We ran r²SCAN+U on Fe12 K1 La1 O20 (F23, no. 196) and found that its density is 3.88 g/cm³ and its energy above competing phases is 141 meV/atom. When Mg3 O4 Ti1 (P-3m1, no. 164) is calculated with r²SCAN+U, the volume is 9.7 Å³ per atom.